Y4Hf3 [I4/mmm] was studied in HSE06 hybrid DFT, where its density of electronic states g(E) within roughly 0.4 eV on either side of the Fermi level equals 1.057 states/eV per atom.
Within rev-vdW-DF2, Fe substituting for Ru (Fe_Ru) (site 3 of 6) in Ru6NiCu2Al5 [P4mm] (Fe doping level: 16.7%) is found to have a density of electronic states g(E) within roughly 0.4 eV on either side of the Fermi level of 0.976 states/eV per atom, a near-E_F spin polarization of -9.37 %, a total magnetic moment per cell of 1.409 Bohr magnetons and a largest local spin magnetic moment μ_spin of 1.277 Bohr magnetons.
Within rev-vdW-DF2, Zn substituting for Ag (Zn_Ag) (next to 6 Ag and 6 Pt) in Pt2Ag3 [R-3m] (1 out of 21) is found to have a density of electronic states g(E) within roughly 0.4 eV on either side of the Fermi level of 0.394 states/eV per atom.
Experiment gives Co2MnGa (Fm-3m) an ordered moment of 3 μB (L21, for Mn). Within r2SCAN+rVV10, Heusler Co2MnGa [Fm-3m] is found to have a density of electronic states g(E) within roughly 0.4 eV on either side of the Fermi level of 0.765 states/eV per atom, a near-E_F spin polarization of 10.77 % and a largest local spin magnetic moment μ_spin of 2.978 Bohr magnetons.
Within HISS, Si substituting for Ge (3-fold site) in La3Co2Ge4 [C2/m] (1 in 12) is found to have a density of electronic states g(E) within roughly 0.4 eV on either side of the Fermi level of 0.304 states/eV per atom.
Within DFT (PBEsol), a neutral Y vacancy (14-fold site) in Y4Ag2InGa [R-3m] (32-atom cell) is found to have a density of electronic states g(E) within roughly 0.4 eV on either side of the Fermi level of 0.726 states/eV per atom.
Within r2SCAN meta-GGA, Ga substituting for Sn (Ga_Sn) in SrCaPd4Sn2 [P-6m2] (1 out of 8) is found to have a density of electronic states g(E) within roughly 0.4 eV on either side of the Fermi level of 0.471 states/eV per atom.
PtTeSe2S2 [P1] was studied in r2SCAN+D3(BJ), where its density of electronic states g(E) within roughly 0.4 eV on either side of the Fermi level equals 0.199 states/eV per atom, its modulus of rigidity (Hill average) equals 16.06 GPa, its Young's modulus (Voigt–Reuss–Hill average) equals 41.23 GPa and its Hill-averaged Poisson ratio equals 0.284.
Nb substituting for Ti (Nb_Ti) in ordered Hf0.6Ti0.4C [C2/m] (1 out of 6) was studied in optB88-vdW, where its density of electronic states g(E) within roughly 0.4 eV on either side of the Fermi level equals 0.166 states/eV per atom.
Ta4WTe10 [Cm] was studied in SG4, where its density of electronic states g(E) within roughly 0.4 eV on either side of the Fermi level equals 0.612 states/eV per atom.
Within GFN1-xTB (tight binding), a neutral Ge-site vacancy (V_Ge) (site 2 of 7) in ordered Ge1.75Si0.25C [P3m1] (36-site supercell) is found to have a density of electronic states g(E) within roughly 0.4 eV on either side of the Fermi level of 0.117 states/eV per atom.
A neutral N-site vacancy (V_N) (site 2 of 6) in Zr2Ti3NbN6 [Pmm2] (48-site supercell) was studied in r2SCAN+D3(BJ)-ATM, where its density of electronic states g(E) within roughly 0.4 eV on either side of the Fermi level equals 0.405 states/eV per atom.
Within r2SCAN meta-GGA, Ag2CuAl [C2/m] is found to have a density of electronic states g(E) within roughly 0.4 eV on either side of the Fermi level of 0.296 states/eV per atom.
B substituting for C (B_C) (site 2 of 4) in Hf5Ti2C7 [P-1] (1 out of 14) was studied in DFT (PBEsol), where its density of electronic states g(E) within roughly 0.4 eV on either side of the Fermi level equals 0.175 states/eV per atom.
Within SG4, a neutral Ba-site vacancy (V_Ba) (next to 12 Ba and 2 Ca) in ordered Ba0.75Ca0.25 [P4/mmm] (32-site supercell) is found to have a density of electronic states g(E) within roughly 0.4 eV on either side of the Fermi level of 1.600 states/eV per atom.
Within rVV10, HfPt4S2Se8 [P-3m1] is found to have a density of electronic states g(E) within roughly 0.4 eV on either side of the Fermi level of 0.227 states/eV per atom.